DFT results

Task: estimate the scalar-relativistic r2SCAN result for a two-atom system of uncharged P and Hg in free space (most stable electronic state found, plus sign indicates excess positive charge on the Hg side).
Answer: μ at 0.25 Å separation 0.23 D, μ at 0.3 Å separation 1.05 D, μ at 0.35 Å separation 2.41 D, μ at 0.4 Å separation 3.34 D, μ at 0.45 Å separation 3.93 D and μ at 0.5 Å separation 4.16 D

Q: What does LAK on r2SCAN geometries give for an O atom (bonded to 3 In and 1 Zn; 3.90 Å from the defect) at an O vacancy holding two H (charge 0; as two H on metals; the missing O was bonded to 1 In, 1 Ga and 2 Zn; nearest metals Ga at 1.8 Å, Zn at 2.0 Å, In at 2.2 Å, Zn at 2.3 Å and In at 3.6 Å) in amorphous InGaZnO4 (cooled at 270 K/ps) (remark: such values missed their lab check; a learned potential made the glass)?
A: The C_Q(¹⁷O) is 2.26 MHz.

Task: estimate the ωB97X-D3(BJ) result for gaseous Al(SiCl2CH3)(CH3)Cl.
Answer: permanent electric dipole moment (μ) 0.70 D

Task: estimate the RPBE//rev-vdW-DF2 result for Ru(PF3)_ad → Ru_ad + PF3_ad on P/Ru(0001) (5.9 preadsorbed P atoms/nm²) (periodic surface cell of 1.02 square nanometres) (remark: the surface itself rearranges; the barrier may be too low, as DFT didn't follow the whole path).
Answer: forward barrier E_a,fwd, referenced to the adsorbed reactant 1.38 eV

Task: estimate the PBE0-D3(BJ)//ωB97X-D3(BJ) result for H atom loss from gaseous SiH(OH)2 to form Si(OH)2 (remark: not checked against measurements).
Answer: energy required to break the bond at T = 0 K 1.80 eV

Task: estimate the scalar-relativistic PBE0 result for a two-atom system of uncharged Pd and Sb in free space (pair energy minus the sum of the isolated-atom energies, lowest state found) (remark: not checked against measurements).
Answer: interaction potential at an internuclear distance of 0.35 Å 8906.3 eV, interaction potential at an internuclear distance of 0.4 Å 6150.9 eV, interaction potential at an internuclear distance of 0.45 Å 4448.7 eV, interaction potential at an internuclear distance of 0.5 Å 3314.0 eV, interaction potential at an internuclear distance of 0.6 Å 1887.5 eV and interaction potential at an internuclear distance of 0.7 Å 1084.0 eV

Task: estimate the rev-vdW-DF2 result for the reaction 17/4 TaSi2(s) + Ta(N(CH3)2)5(g) → 5/4 Si3N4(s) + 19/4 SiC(s) + 21/4 TaC(s) + 15 H2(g) (remark: this method missed its lab check, putting depositions too far uphill).
Answer: ΔE_elec of reaction -8.62 eV, Δ_rG at 200 °C, p_i = 1 bar for every gas -19.12 eV, Δ_rG at 300 °C, p_i = 1 bar for every gas -20.62 eV and Δ_rG at 400 °C, p_i = 1 bar for every gas -22.16 eV

Task: estimate the LAK on r2SCAN geometries result for an In atom (bonded to 6 O at 2.08 to 2.28 Å) in amorphous 1:3:2 indium-gallium-zinc oxide (sample 4, generated by quenching, no defect introduced) (remark: such values missed their lab check, which had only other elements; a learned potential made the glass).
Answer: indium-115 quadrupolar coupling C_Q -218 MHz

Task: estimate the LDA on r2SCAN+rVV10 geometries result for an M-phase (P21/c) HfO2 (-111) film with 6 layers of metal ions and vacuum on both sides (bare slab, 1 Ca_Hf + 1 V_O per 44 Å² cell, Ca in the 2nd cation layer) (remark: the same calculation in r2SCAN+rVV10 missed its lab check).
Answer: segregation energy from the film's middle (negative if favorable) -0.471 eV per Ca

Task: estimate the CCSD(T)//ωB97X-D3(BJ) result for F atom loss from gaseous GaFI to form GaI (remark: not checked against measurements).
Answer: energy required to break the bond at T = 0 K 3.27 eV

Task: estimate the HSE06 ΔSCF on r2SCAN geometries result for an O atom (neighbours Ga at 1.90 Å (which has 4 O), In at 2.10 Å (5 O), In at 2.22 Å (5 O), In at 2.32 Å (6 O); 2.71 Å from the defect) at an O vacancy holding one H (charge +1; as H on metal; the missing O was bonded to 3 In; nearest metals In at 2.1 Å, In at 2.3 Å, In at 2.4 Å, In at 2.9 Å and Zn at 3.2 Å) in amorphous 10:1:1 indium-gallium-zinc oxide (remark: not checked against measurements; a learned potential made the glass; without the cell's charged background, about 0.2 eV higher per unit of positive charge).
Answer: O 1s BE shift vs. mean O BE of the defect-free film 0.89 eV

Q: What does r2SCAN on r2SCAN+rVV10 geometries give for an O atom (in C6O6W; bonded to C, and to Si of the surface) of reacted W(CO)6 (inserted into a surface Si-N bond) on a-Si3N4 with 4.3 NH2/nm² and 4.3 NH/nm² (coverage = 0.86/nm2) (remark: one small patch, and a learned potential made the glass; the surface is metastable, as it has a lower form; other products may be lower)?
A: The ground-state QTAIM charge of O is -1.43 e, the Q_Bader of O (final state, incl. core-hole charge) is -0.85 e and the Bader electrons gained by the adsorbate upon core-hole creation (overestimates the charge transfer) is 0.25.

Task: estimate the ωB97X-D3(BJ) result for the reactant complex of the gas-phase ligand exchange Nb((CH3)3CN)(N(CH3)2)3 + Al(CH3)3 → Nb((CH3)3CN)(N(CH3)2)2(CH3) + Al(N(CH3)2)(CH3)2 (singlet state).
Answer: ΔS with respect to the free reactants at 298 K and 1 bar -198.6 J/(mol K) and net charge of the first reactant fragment from Hirshfeld population analysis 0.35 e

Q: What does LAK on r2SCAN geometries give for a Zn atom (bonded to 4 O; 3.10 Å from the defect) at an O vacancy holding one H (charge +1; as H on metal; the missing O was bonded to 2 Ga and 2 Zn; nearest metals Zn at 1.8 Å, Zn at 2.0 Å, Ga at 2.5 Å, Zn at 3.0 Å and Ga at 3.0 Å) in amorphous Ga-Zn oxide (Ga:Zn = 1:1) (remark: such values missed their lab check; a learned potential made the glass)?
A: The ⁶⁷Zn quadrupole coupling constant (C_Q) is -22.3 MHz.

Task: estimate the PBEsol + Boltzmann transport result for body-centered cubic Ta (remark: the mean free path is too short for Boltzmann transport to be reliable).
Answer: intrinsic (phonon-limited) resistivity ρ at 295 K 12.1 μΩ cm, intrinsic (phonon-limited) resistivity ρ at 373 K 15.5 μΩ cm and intrinsic (phonon-limited) resistivity ρ at 673 K 28.3 μΩ cm

Task: estimate the transition-state theory on rev-vdW-DF2//r2SCAN+rVV10 result for HfCl4 adsorbed on a full inhibitor layer of butylphosphonic acid (bound by BuPO3H2 + OH* → PC4H10O3* + H2O; 3.4 per nm²), less one molecule per cell, on amorphous MoO3 slab with a surface OH density of 4.1 per nm², modeling the native oxide on molybdenum (1.46 nm² supercell, gas pressure 10 Pa) (remark: not checked against measurements; one patch of a glass that a learned potential made; the reference layer relaxed to a lower form; with estimated vibrations).
Answer: log10 θ_eq of the intact molecule at 250 °C, neglecting reactions -3.8

Q: What does PBE0-D3(BJ)//ωB97X-D3(BJ) give for electron-impact cracking of CHClBr2 gas to CHClBr⁺ + Br + 2e⁻?
A: The 0 K thermochemical limit for the reaction is 10.67 eV.

Task: estimate the ωB97M-V//ωB97X-D3(BJ) result for the gas-phase dissociative ionization e⁻ + CuF(vtms) → Cu(vtms)⁺ (rearranged) + F + 2 e⁻ (vtms: vinyltrimethylsilane) (remark: not checked against measurements).
Answer: 0 K thermochemical limit for the reaction 11.06 eV

Q: What does rev-vdW-DF2 give for a MoSe2/WSe2/MoSe2 van der Waals heterostructure with the bottom-to-top stacking sequence AbA/BcB/CbC (stacking listed bottom to top, anions in uppercase, layers strained to a common in-plane lattice constant) (remark: not checked against measurements)?
A: The lattice parameter is 3.296 Å, the interlayer binding energy E_b per interface is 22.67 meV/Å², the out-of-plane potential difference (top minus bottom, in vacuum) is -52.9 mV and the OOP 2D polarization (positive when pointing up) is -0.468 pC/m.

Q: What does RPBE give for atomic F adsorbed on Ir(111), with a quarter layer of O in fcc hollows (2×2) (adsorbate loading of 0.98 per nm²)?
A: The shortest bond from adsorbate F to surface Ir is 1.97 Å.

Q: What does PBE0-D3(BJ) give for the gas-phase reaction HfF3 → HfF2 + F (remark: not checked against measurements)?
A: The BDE at 298 K is 649.1 kJ mol⁻¹ and the entropy change of the reaction at 298 K and 1 bar is 128 J/(mol K).

Task: estimate the TASK on r2SCAN geometries result for heavily B-doped Si3Ge (P-4m2) with 6.25% substitution on the Ge sublattice (7.5×10²⁰ cm⁻³) (ordered alloy supercell, periodic charge-neutral doping, pristine r2SCAN lattice constants, SOC not included) (remark: not checked against measurements).
Answer: dopant-induced VB edge shift (host-core reference) 0.072 eV, Bloch character retained by the valence band edge 99 %, boron character of the valence band edge 2.0 %, E_C(doped) − E_C(undoped) with the host cores aligned 0.082 eV, retained spectral weight at the conduction band minimum (CBM) 96 % and boron character of the conduction band edge 0.6 %

Task: estimate the transition-state theory on optB88-vdW//r2SCAN+rVV10 result for the reaction O-H* + HfCp2Me2 → O-Hf(C5H5)Me2* + CpH (HfCp2Me2 = bis(cyclopentadienyl)dimethylhafnium) on amorphous TiO2 surface bearing 4.1 OH groups per nm² (1.46 nm² supercell, gas pressure 10 Pa) (remark: r2SCAN+rVV10 missed its lab check on sticking probabilities; one patch of a glass that a learned potential made; with estimated vibrations).
Answer: log10 of the net turnover frequency in s⁻¹ at 150 °C, neglecting competing reactions -0.8, log10 of the net turnover frequency in s⁻¹ at 250 °C, neglecting competing reactions -1.0, log10 of the net turnover frequency in s⁻¹ at 350 °C, neglecting competing reactions -1.2 and log10 of the net turnover frequency in s⁻¹ at 450 °C, neglecting competing reactions -1.4

Q: What does LC-ωPBE-D3(BJ)/SMD//B3LYP-D4 give for the wet-etch step in which aqueous H2O2 breaks the Si-O bond of the SiO2 cluster model Si(OH)3-OSi(OH)3 while keeping its own O-O bond (explicit solvation by 3 further H2O, 1 mol dm⁻³ etchant, by an associative mechanism) (remark: this method missed its lab check)?
A: The reactant-complex free energy at 25 °C, referenced to the free reactants is 12.3 kJ mol⁻¹, the ΔG‡(TS1) vs. separated reactants (Si–O formation + H transfer, 25 °C) is 74.8 kJ mol⁻¹, the G(first intermediate, adduct) − G(separated reactants) at 25 °C is 71.5 kJ mol⁻¹, the free energy of the hydrogen-transfer transition state TS2 with respect to the isolated reactants at 25 °C is 75.3 kJ mol⁻¹, the ΔG(IM2) relative to isolated reactants (adduct, T = 25 °C) is 78.2 kJ mol⁻¹ and the relative Gibbs energy of TS3 (Si-O scission, 25 °C, separated reactants = 0) is 80.9 kJ mol⁻¹.

Task: estimate the r2SCAN meta-GGA result for P_i in hexagonal Si2Ta in P6_222, hexagonal (remark: not checked against measurements).
Answer: defect formation energy relative to the lowest-energy P site at the Ta-rich limit where a native defect becomes spontaneous 5.10 eV, defect formation energy relative to the lowest-energy P site at the Si-rich limit where a native defect becomes spontaneous 3.03 eV and formation energy above that of the most favorable P site, for chemical potentials at the middle of their allowed range 4.07 eV

Task: estimate the r2SCAN on r2SCAN+rVV10 geometries result for adsorbed atomic O on bare Cu(111) surface (coverage = 1.14/nm2).
Answer: work function after adsorption 5.10 eV

Task: estimate the DFT (PBEsol) result for the junction of face-centered cubic aluminum (111) with IrAl(110) in the CsCl structure (bottom-up layer order, 13:7 surface-cell ratio, up to 1.1% applied strain, close-packed rows parallel) (remark: the same calculation in r2SCAN missed its lab check; an idealized interface).
Answer: work of adhesion between the lower Al and the upper IrAl 2.97 J m⁻²

Q: What does rev-vdW-DF2 give for the reaction POF3* → PF2O* + F* on Rh(211)?
A: The length of the breaking P-F bond in the transition state is 1.93 Å, the TS imaginary mode frequency with a frozen slab (absolute value) is 116 cm⁻¹, the net atomic Bader charges summed over the adsorbate in the transition state is -0.94 e and the zero-point energy correction to the forward activation energy is -0.04 eV.

Q: What does ωB97M-V/C-PCM//B3LYP-D4 give for the Si-C bond-breaking step in wet etching of low-k SiCOH (modeled by the SiF3-CH3 cluster) by aqueous OH⁻ (no further explicit waters, etchant at 1 mol/L, associative path) (remark: this method missed its lab check; the change with temperature is unreliable; with so few waters the separated reactants lie too high, so the etchant seems too reactive)?
A: The log10(k_Eyring/s⁻¹) per bond at 80 °C with 1 mol/L etchant is -9.8.

Task: estimate the RPBE ΔSCF on r2SCAN+rVV10 geometries result for an F atom (bonded to Si; one of 2 alike) of intact adsorbed SiF2 on Si-terminated bare CoSi2(111) surface (outermost trilayer Si-Co-Si) (coverage = 0.91/nm2) (remark: its lab check passed, but had no case like this).
Answer: E_B(F 1s) (E_F = 0, calibrated to one experimental line) 685.60 eV

Q: What does r2SCAN + defect scattering theory give for Vac_V in hexagonal Si2V in P6_222, hexagonal (remark: not checked against measurements; only the initial slope, as a whole at.% may add far less)?
A: The Δρ_0,avg/c in the dilute limit is 70.1 μΩ cm per at.%, the residual resistivity increase per at.% of defects along [100], dilute limit is 89.8 μΩ cm per at.% and the c-axis residual resistivity per atomic percent in the dilute limit is 30.6 μΩ cm per at.%.

Task: estimate the ωB97M-V/SMD//B3LYP-D4 result for the aqueous cleavage of the Si-Ge bond of Si(SiH3)2(OH)-GeH3 (a cluster model of SiGe) by HF2⁻ (3 further explicit waters, etchant at 1 mol/L, associative path) (remark: this method missed its lab check; no saddle was found, so a constrained structure stands in for it).
Answer: electronic energy of the second transition state (Si–Ge bond breaking) with respect to the isolated reactants 6.7 kJ mol⁻¹